First-principles data

Crystal & Case & Functional & Remark & Transition-state interatomic distance of the H–Br bond made in the reaction [Å] & Transition-state interatomic distance of the Sn–O bond made in the reaction [Å] & Transition-state interatomic distance of the O–H bond broken in the reaction [Å] & Transition-state interatomic distance of the Sn–Br bond broken in the reaction [Å] & Lower-bound estimate of the transition structure's imaginary frequency [cm-1] \\
\hline
hydroxylated rutile SnO$_{2}$(110) with 4.7 on-top OH and 4.7 bridging OH per square nanometre & reaction O-H* + O-SnBr3* → (O)2SnBr2* + HBr (later ligand exchange; following O-H* + SnBr4 → O-SnBr3* + HBr; the grafted Sn is bonded to one O and one OH of the surface), 1.29 nm² cell & r2SCAN+rVV10 & sensitive to the slab's thickness & 1.43 & 1.96 & 2.44 & 4.20 & 175 \\